Calculations on Fe_V in CsCl-type VRu (x_Fe = 25%) with revTPSS yield a density of states within about 0.4 eV of the Fermi level of 1.166 states/eV per atom, a spin polarisation near the Fermi level of -20.85 %, a net spin moment of the cell of 3.279 μB and a largest spin moment on one atom of 2.917 μB. Calculations on SrAu2Cu (10-10) (R-3m) (t_film = 6.4 Å) with r²SCAN yield a mean distance to the nearest neighbour of 2.751 Å, a distance between the film's outermost nuclei of 5.292 Å and a shortest distance between two atoms of 2.544 Å. With WC, we obtain for chalcopyrite CuAlSe2 (I-42d) (remark: doubtful: it includes the strain energy of another functional's geometry) an energy of formation of -0.6 eV per atom. Calculations on the (010) surface of Y2CuAl3 (Cm) (6.6 Å film) with HSE (remark: doubtful: it includes the strain energy of another functional's geometry) yield a surface energy of 1.4 J/m².